{"compound": "beryllium gallium oxide (BeGa2O4)", "space_group": "P21/m, No. 11", "system": "+3.6% biaxial strain in the (001) plane", "method": "WC", "E_strain [meV/atom]": 17.77, "direction-averaged in-plane stress σip (positive for tension) [GPa]": 6.676}
{"compound": "tungsten oxide (WO3)", "space_group": "Cmcm, No. 63", "system": "-3% uniaxial strain along [100], other dimensions held", "method": "DFT (r2SCAN)", "E_strain [meV/atom]": 10.90, "uniaxial tensile stress (negative in compression) [GPa]": -8.293}
{"compound": "B2 RuAl", "system": "-1% uniaxial strain along [111]", "method": "SevenNet-l3i5 (machine-learned potential)", "E_strain [meV/atom]": 0.639, "uniaxial tensile stress (negative in compression) [GPa]": -1.552}
{"compound": "zinc-blende BiGa", "system": "+0.8% uniaxial strain along [001]", "method": "PBEsol+D3(BJ)", "E_strain [meV/atom]": 0.219, "uniaxial tensile stress (negative in compression) [GPa]": 0.310}
{"compound": "TaNbCo4", "space_group": "P-6m2", "system": "+2.4% biaxial strain in the (0001) plane, other dimensions held", "method": "SevenNet-0 (machine-learned potential)", "E_strain [meV/atom]": 20.62, "direction-averaged in-plane stress σip (positive for tension) [GPa]": 10.17}
{"compound": "chlorargyrite (AgCl)", "system": "+1.5% uniaxial strain along [001]", "method": "DFT (LDA)", "E_strain [meV/atom]": 0.804, "uniaxial tensile stress (negative in compression) [GPa]": 0.871}
{"compound": "intermetallic CoNi2Cu", "space_group": "P4mm, No. 99", "system": "-2% biaxial strain in the (001) plane", "method": "MACE-MPA-0 (machine-learned potential)", "E_strain [meV/atom]": 7.311, "direction-averaged in-plane stress σip (positive for tension) [GPa]": -5.506}
{"compound": "cobalt platinum nickel silicide (CoPtNi6Si4)", "space_group": "Pm, No. 6", "system": "+0.8% uniaxial strain along [010]", "method": "MACE-MPA-0 (machine-learned potential)", "E_strain [meV/atom]": 0.452, "uniaxial tensile stress (negative in compression) [GPa]": 1.597}
{"compound": "yttrium scandium nitride (YSc2N3)", "space_group": "I4/mmm, No. 139", "system": "-1.5% biaxial strain in the (110) plane", "method": "CHGNet 0.3.0 (machine-learned potential)", "E_strain [meV/atom]": 5.187, "direction-averaged in-plane stress σip (positive for tension) [GPa]": -4.213}
{"compound": "AlGaNP", "space_group": "Pmm2, No. 25", "system": "-0.5% uniaxial strain along [100]", "method": "TPSS", "remark": "doubtful: it includes the strain energy of another functional's geometry", "E_strain [meV/atom]": -0.030}
{"compound": "Cu2Sc2S3Se", "space_group": "C2", "system": "-3% uniaxial strain along [100], other dimensions held", "method": "DFT (PBEsol)", "E_strain [meV/atom]": 5.535}
{"compound": "Si4GeC3", "space_group": "P-43m, No. 215", "system": "-2% uniaxial strain along [111]", "method": "MACE-MPA-0 (machine-learned potential)", "E_strain [meV/atom]": 4.087, "uniaxial tensile stress (negative in compression) [GPa]": -5.070}
{"compound": "ordered In0.5Al1.5O3", "space_group": "R3, No. 146", "system": "+0.75% biaxial strain in the (10-10) plane", "method": "DFT (PBEsol)", "E_strain [meV/atom]": 1.189, "direction-averaged in-plane stress σip (positive for tension) [GPa]": 2.908}
{"compound": "MgSnS2", "system": "sheet, +1% uniaxial strain along a shortest lattice vector", "method": "DFT (PBE)", "E_strain [meV/atom]": 0.307, "uniaxial stress as force per unit width (positive for tension) [N/m]": 0.336}
{"compound": "intermetallic ThHg2", "space_group": "P63/mmc, No. 194", "system": "-2.4% biaxial strain in the (10-10) plane", "method": "DFT (PBEsol)", "remark": "doubtful", "E_strain [meV/atom]": 10.36}
{"compound": "lithium zinc tin sulfide (Li2ZnSnS4)", "space_group": "I-42m, No. 121", "system": "-0.75% uniaxial strain along [100]", "method": "DFT (r2SCAN)", "E_strain [meV/atom]": 0.114, "uniaxial tensile stress (negative in compression) [GPa]": -0.208}
{"compound": "orthorhombic PtSi", "system": "+1% uniaxial strain along [001]", "method": "PET-OMat-S (machine-learned potential)", "E_strain [meV/atom]": 0.921, "uniaxial tensile stress (negative in compression) [GPa]": 1.915}
{"compound": "Ti4Co7Ge6", "space_group": "Im-3m", "system": "+2.25% shear strain between [110] and [001]", "method": "MACE-MPA-0 (machine-learned potential)", "E_strain [meV/atom]": 2.110, "shear stress σs [GPa]": 2.267}
{"compound": "zirconium vanadium ruthenium silicide (Zr2VRu3Si3)", "space_group": "Amm2, No. 38", "system": "+3% uniaxial strain along [001]", "method": "SevenNet-0 (machine-learned potential)", "E_strain [meV/atom]": 5.839, "uniaxial tensile stress (negative in compression) [GPa]": 4.164}
{"compound": "scandium indium hafnium nitride (Sc2InHf2N5)", "space_group": "R-3m, No. 166", "system": "+2% uniaxial strain along [11-20], other dimensions held", "method": "MACE-MPA-0 (machine-learned potential)", "E_strain [meV/atom]": 5.419, "uniaxial tensile stress (negative in compression) [GPa]": 6.278}
{"compound": "zinc oxide (ZnO)", "space_group": "F-43m, No. 216", "system": "+1.8% shear strain between [001] and [110]", "method": "MACE-MPA-0 (machine-learned potential)", "E_strain [meV/atom]": 0.814, "shear stress σs [GPa]": 1.165}
{"compound": "SnGe6Pb", "space_group": "Pm, No. 6", "system": "+2% biaxial strain in the (100) plane, other dimensions held", "method": "MACE-MPA-0 (machine-learned potential)", "E_strain [meV/atom]": 7.730, "direction-averaged in-plane stress σip (positive for tension) [GPa]": 2.159}
{"compound": "yttrium tantalum copper silicide (YTaCu2Si4)", "space_group": "P4mm, No. 99", "system": "+0.8% biaxial strain in the (110) plane", "method": "MACE-MPA-0 (machine-learned potential)", "E_strain [meV/atom]": 1.679, "direction-averaged in-plane stress σip (positive for tension) [GPa]": 2.088}
{"compound": "Cd2SSe", "space_group": "P3m1", "system": "+2.25% biaxial strain in the (0001) plane, other dimensions held", "method": "DFT (PBEsol)", "E_strain [meV/atom]": 9.630, "direction-averaged in-plane stress σip (positive for tension) [GPa]": 2.554}
{"compound": "GeSiCSn", "space_group": "Pmn21", "system": "+3% uniaxial strain along [100], other dimensions held", "method": "DFT (PBEsol)", "remark": "doubtful", "E_strain [meV/atom]": 9.443}
{"compound": "yttrium scandium nitride (YScN2)", "space_group": "P4/mmm, No. 123", "system": "-1% uniaxial strain along [110]", "method": "SevenNet-0 (machine-learned potential)", "E_strain [meV/atom]": 1.074, "uniaxial tensile stress (negative in compression) [GPa]": -2.620}
{"compound": "cubic spinel Ga2ZnO4", "system": "+3% uniaxial strain along [111], other dimensions held", "method": "DFT (PBEsol)", "E_strain [meV/atom]": 8.368, "uniaxial tensile stress (negative in compression) [GPa]": 9.637}
{"compound": "indium vanadium selenide (InVSe4)", "space_group": "P21/c, No. 14", "system": "+1% uniaxial strain along [010], other dimensions held", "method": "MACE-MPA-0 (machine-learned potential)", "E_strain [meV/atom]": 0.657, "uniaxial tensile stress (negative in compression) [GPa]": 0.914}
{"compound": "In2CTe", "space_group": "R3m, No. 160", "system": "+2% biaxial strain in the (0001) plane", "method": "DFT (PBE)", "E_strain [meV/atom]": 6.989, "direction-averaged in-plane stress σip (positive for tension) [GPa]": 2.144}
{"compound": "GaInSeTe", "space_group": "Ima2, No. 46", "system": "+2% biaxial strain in the (001) plane", "method": "MACE-MPA-0 (machine-learned potential)", "E_strain [meV/atom]": 3.537, "direction-averaged in-plane stress σip (positive for tension) [GPa]": 0.927}
{"compound": "ordered W0.5Mo0.5Al5", "space_group": "P312, No. 149", "system": "-1.5% uniaxial strain along [11-20]", "method": "EAM (force field)", "E_strain [meV/atom]": 0.880, "uniaxial tensile stress (negative in compression) [GPa]": -1.156}
{"compound": "ordered MgSe0.25Te0.75", "space_group": "P-4m2, No. 115", "system": "+1.5% biaxial strain in the (100) plane", "method": "MACE-MPA-0 (machine-learned potential)", "E_strain [meV/atom]": 2.951, "direction-averaged in-plane stress σip (positive for tension) [GPa]": 0.971}